gas-phase ion-pair formation e⁻ + Zn(OiPr)2 → Zn(OiPr)⁻ + OiPr⁺ (rearranged) + e⁻
functional: PBE0-D3(BJ)//ωB97X-D3(BJ)
remark: not checked against measurements
Eth (thermochemical, 0 K): 7.49 eV

Ir(111) surface with a 1/4 ML (2×2) oxygen overlayer in fcc hollow sites, Si atom (bonded to 2 F, and to O and Ir of the surface) of intact adsorbed SiF2, θ = 0.98 nm⁻²
functional: PBEsol ΔSCF on r²SCAN+rVV10 geometries
remark: not checked against measurements; a bond of the surface opens
work-function-corrected Si 2p3/2 binding energy shift vs. Si with 2 bonded F neighbours in SiF2 vapour (Φ of the adsorbate-free surface added): -3.95 eV

gaseous SO2Cl2
functional: PBE0-D3(BJ)
distance from the central S to the ligand O atom: 1.416 Å
distance from the central S to the ligand Cl atom: 2.013 Å
q(S) of the central atom, IAO: 2.06 e
Bader charge of the central S atom: 2.95 e

Al (space group Fm-3m), Y on Al's site at the intrinsic stacking fault on (111), relative to its site in the bulk
functional: r²SCAN (VASP)
remark: not checked against measurements
E_site at d = 1.2 Å from the fault center (hexagonal layer): -0.310 eV
E_seg (cubic stacking, 3.5 Å from the fault midplane): -0.206 eV
E_seg (cubic stacking, 5.8 Å from the fault midplane): 0.043 eV
E_seg (cubic stacking, 10.4 Å from the fault midplane): -0.014 eV